Task: estimate the DFT (PBEsol) result for Sr2AlTaO6 (P4/mmm).
Answer: cell volume per atom 12.0 A^3/atom

Task: estimate the DFT (r2SCAN) result for the (010) surface of β-FeB (Pnma) (7.4 Å film) (remark: doubtful).
Answer: WF 4.78 eV
Experimentally, FeB (Pnma) has a work function of 3.6 eV.

Task: estimate the DFT (r2SCAN) result for SnGeSi (P3m1).
Answer: density of states within about 0.4 eV of the Fermi energy 0.041 states/eV per atom

Q: What does DFT (r2SCAN) give for a Se atom occupying a N lattice site (Se_N) (next to 4 Hf and 2 Zr) in Hf3Zr3C2N2 (P1) (substitution level 1/6)?
A: The density of states within about 0.4 eV of the Fermi energy is 0.431 states/eV per atom.

Q: What does PW91 give for a neutral interstitial O atom (O_i) in rock-salt BaSe (32-atom host supercell, Ba-rich regime) (remark: doubtful: it includes the strain energy of another functional's geometry)?
A: The defect formation energy is -1.00 eV.

Task: estimate the DFT (PBE) result for hexagonal BaVSe3 (P63/mmc).
Answer: formation energy per atom -1.21 eV/atom

Q: What does DFT (PBEsol) give for a (100)-oriented surface of SrAl4 (I4/mmm) (4.4 Å thin film) (remark: doubtful)?
A: The density of states within about 0.2 eV of the Fermi energy is 0.610 states/eV per atom.

Task: estimate the MACE-MPA-0+D3(BJ) (machine-learned potential) result for a Sb atom occupying a Zn lattice site (Sb_Zn) in MgZnO2 (P4/mmm) ((001)-oriented, in-plane biaxial strain of +3%, 1 of 8 sites doped).
Answer: substitution energy E_sub 3.40 eV

Q: What does DFT (PBEsol) give for a neutral vacant Ta site (Vac_Ta) in sulvanite-type Cu3TaS4 (32-atom supercell)?
A: The cell spin magnetic moment is 1 μ_B and the maximum local spin moment is 0.093 μ_B.

Q: What does PBEsol+D3 give for a 2D form of Sn3Se2S4 (P-1) (2 monolayers) (remark: doubtful)?
A: The direction-averaged hole mass m_h (harmonic mean) is 0.449 mₑ.

Task: estimate the DFT (PBEsol) result for a 2D form of Bi3SbTe6.
Answer: calculated max. energy gap near E_F 0.827 eV and calculated energy gap between occupied and unoccupied states 0.827 eV

Q: What does PBE+D3(BJ) give for In6Ga6TeS2Se9 (P31m)?
A: The formation energy per atom is -0.49 eV/atom.

Task: estimate the PET-OMat-S (machine-learned potential) result for a (101)-oriented surface of Cu2GeSe4 (I-42m) (9.5 Å thin film).
Answer: E_surf 0.26 J/m^2

Q: What does r2SCAN+D3(BJ) give for a Sb atom occupying a S lattice site (Sb_S) (site 3 of 6) in TaWS3Se (P3m1) (doped with 5.56% antimony)?
A: The density of states within about 0.4 eV of the Fermi energy is 0.336 states/eV per atom.

Q: What does DFT (PBEsol) give for Si4Ge3Sn (P3m1)?
A: The density of states within about 0.4 eV of the Fermi energy is 0.109 states/eV per atom.

Task: estimate the DFT (PBE) result for a (100)-oriented surface of TaSiAs (P4/nmm) (3.5 Å thin film).
Answer: density of states within about 0.2 eV of the Fermi energy 0.488 states/eV per atom